Simulation summary

## RbCuCdO₂ in #13
r²SCAN results
per-atom electron population of the occupied Rb(4p) states: 6.0
centre of gravity of the occupied Rb 4p states with respect to the top of the valence band: -10.62 eV
per-atom electron population of the occupied Cu(3d) states: 9.5
centre of gravity of the occupied Cu 3d states with respect to the top of the valence band: -1.72 eV
per-atom electron population of the occupied Cd(4d) states: 9.9
centre of gravity of the occupied Cd 4d states with respect to the top of the valence band: -7.72 eV

## Ca₂MnNi₄As₃ in #115
r²SCAN results
per-atom electron population of the occupied As(4p) states: 4.2
centroid of the occupied As 4p PDOS (EF = 0): -4.18 eV

## K₃LiAs₂O₇ in #20
r²SCAN results
per-atom electron population of the occupied O(2p) states: 5.1
centre of gravity of the occupied O 2p states with respect to the top of the valence band: -1.61 eV

## Heusler LaAu2In in Fm-3m
r²SCAN results
per-atom electron population of the occupied La(5d) states: 2.4
centroid of the occupied La 5d PDOS (EF = 0): -2.87 eV
per-atom electron population of the occupied La(4f) states: 0.2
centroid of the occupied La 4f PDOS (EF = 0): -2.55 eV
per-atom electron population of the occupied Au(5d) states: 9.6
centroid of the occupied Au 5d PDOS (EF = 0): -4.52 eV

## La₃CoTe in #176
r²SCAN+rVV10 results
per-atom electron population of the occupied Te(5s) states: 1.6
centroid of the occupied Te 5s PDOS (EF = 0): -12.27 eV
per-atom electron population of the occupied Te(5p) states: 4.2
centroid of the occupied Te 5p PDOS (EF = 0): -4.20 eV

## Na8Mn4O11 in P1
r²SCAN+U results
per-atom electron population of the occupied Mn(3d) states: 4.9
centre of gravity of the occupied Mn 3d states with respect to the top of the valence band: -3.70 eV
per-atom electron population of the occupied O(2p) states: 5.1
centre of gravity of the occupied O 2p states with respect to the top of the valence band: -2.67 eV

## CeRhSi₂ in #63
r²SCAN results
per-atom electron population of the occupied Ce(5d) states: 2.3
centroid of the occupied Ce 5d PDOS (EF = 0): -2.58 eV
per-atom electron population of the occupied Ce(4f) states: 1.1
centroid of the occupied Ce 4f PDOS (EF = 0): -0.43 eV
per-atom electron population of the occupied Rh(4d) states: 8.4
centroid of the occupied Rh 4d PDOS (EF = 0): -3.18 eV

## SnTe₂Se in #63
r²SCAN+rVV10 results
per-atom electron population of the occupied Sn(5s) states: 1.8
centroid of the occupied Sn 5s PDOS (EF = 0): -6.00 eV
per-atom electron population of the occupied Sn(5p) states: 1.8
per-atom electron population of the occupied Te(5s) states: 1.9
centroid of the occupied Te 5s PDOS (EF = 0): -11.39 eV
per-atom electron population of the occupied Te(5p) states: 4.0

## Zn₃Ga₂Al in #194
r²SCAN results
per-atom electron population of the occupied Al(3p) states: 2.6
centroid of the occupied Al 3p PDOS (EF = 0): -4.56 eV

## Cu₁₁Al₉ in #10
r²SCAN results
per-atom electron population of the occupied Cu(3d) states: 9.7
centroid of the occupied Cu 3d PDOS (EF = 0): -3.97 eV
per-atom electron population of the occupied Al(3p) states: 2.5
centroid of the occupied Al 3p PDOS (EF = 0): -3.94 eV

## KBiZnTe₃ in #11
r²SCAN+rVV10 results
per-atom electron population of the occupied K(3p) states: 6.0
centre of gravity of the occupied K 3p states with respect to the top of the valence band: -13.88 eV
per-atom electron population of the occupied Bi(6s) states: 2.0
centre of gravity of the occupied Bi 6s states with respect to the top of the valence band: -10.32 eV
per-atom electron population of the occupied Bi(6p) states: 2.5
per-atom electron population of the occupied Zn(3d) states: 10

## Sc₆BiSb₂Te₃ in #12
r²SCAN+rVV10 results
per-atom electron population of the occupied Sb(5s) states: 1.6
centroid of the occupied Sb 5s PDOS (EF = 0): -10.13 eV
per-atom electron population of the occupied Sb(5p) states: 4.0
centroid of the occupied Sb 5p PDOS (EF = 0): -3.22 eV
per-atom electron population of the occupied Te(5s) states: 1.7
centroid of the occupied Te 5s PDOS (EF = 0): -12.75 eV

## RbNa₂I₃ in #71
r²SCAN+rVV10 results
per-atom electron population of the occupied Rb(4p) states: 6.0
centre of gravity of the occupied Rb 4p states with respect to the top of the valence band: -9.93 eV
per-atom electron population of the occupied I(5p) states: 5.7
centre of gravity of the occupied I 5p states with respect to the top of the valence band: -1.00 eV

## Fe₅Zn₄ in #139
r²SCAN results
per-atom electron population of the occupied Fe(3d) states: 6.9
centroid of the occupied Fe 3d PDOS (EF = 0): -2.61 eV
per-atom electron population of the occupied Zn(3d) states: 10
centroid of the occupied Zn 3d PDOS (EF = 0): -7.70 eV

## TlAgZrTeSeS in #11
r²SCAN+rVV10 results
per-atom electron population of the occupied Tl(6s) states: 1.9
centroid of the occupied Tl 6s PDOS (EF = 0): -5.55 eV
per-atom electron population of the occupied Tl(6p) states: 1.0
per-atom electron population of the occupied Ag(4d) states: 9.8
centroid of the occupied Ag 4d PDOS (EF = 0): -5.10 eV
per-atom electron population of the occupied Zr(4d) states: 2.7

## C₄H₃ClO₄ in #14
r²SCAN+rVV10 results
per-atom electron population of the occupied Cl(3p) states: 5.0
centre of gravity of the occupied Cl 3p states with respect to the top of the valence band: -2.51 eV